{"compound": "[Sr(C10H12N2O8)(H2O)3]²⁻ dianion in the aqueous phase", "system": "tricapped trigonal prismatic, singlet, ligand bound by 2 amine N and 4 carboxyl O; ligand, in any protonation state: ethylenediaminetetraacetate", "method": "B3LYP-D4/C-PCM with no outer waters", "d(O–H) of the most positively charged hydrogen [angstrom]": 0.969, "zero-point energy correction [kJ/mol]": 803.6, "co-ordination number of the strontium centre": 9}
{"compound": "neutral complex [WO(C6H4O2)(OH)(H2O)2] in water", "system": "distorted octahedral, doublet, ligand bound by 2 phenolic O; ligand, in any protonation state: catecholate", "method": "B3LYP-D4/C-PCM with no outer waters", "d(O–H) of the most positively charged hydrogen [angstrom]": 0.973, "zero-point energy correction [kJ/mol]": 401.5, "co-ordination number of the tungsten centre": 6}